DFT results

Compound, Case, Method, Remark, Result
CF2 adsorbed on bare rutile GeO2(110), "coverage 0.93 per nm², intact", RPBE-D3//r2SCAN+rVV10, not checked against measurements; depends on the slab's thickness, adsorption energy (negative if bound) -1.68 eV
α-cristobalite SiO2(101) with a surface NH2 density of 4.9 nm⁻², "C atom (in C6H18N3Zr; bonded to 3 H and N; one of 6 alike) of the adsorbed product of the step N-H* + Zr(NMe2)4 → N-Zr(NMe2)3* + HNMe2, adsorbed at a surface density of 0.61 × 10¹⁴ per cm²", PBEsol ΔSCF on r2SCAN+rVV10 geometries, "its lab check passed, but had no case like this; one of several forms of this termination; the surface is metastable, as it has a lower form; the product may have lower forms", "C 1s BE (vs. E_vac of the adsorbate-free surface, one-point calibration to experiment) 289.70 eV"
hydrogen interstitial (H_i) in amorphous In-W oxide with In:W = 5:1, averaged over sites, HSE06 (relaxed in HSE06), a learned potential made the glass; not checked against measurements, "lowest single-hop barrier, charge +1, proton hopping to another O 0.80 eV"
2H-phase MoSe2 (P63/mmc) with 1% F-for-Se substitution (dopant concentration 3.2×10²⁰ cm⁻³), "layered bulk, q = 0 dopants in a periodic supercell, cell fixed at the host r2SCAN+rVV10 lattice, dopant site m, spin-orbit coupling not included", LAK on r2SCAN+rVV10 geometries, "not checked against measurements; another form is close in energy, and other methods may prefer it", "root-mean-square matrix element for electron scattering by dopants, multiplied by the cell volume, at wavevector transfer 0.76 Å⁻¹ and 0.00 eV from the band edge 26 eV Å³"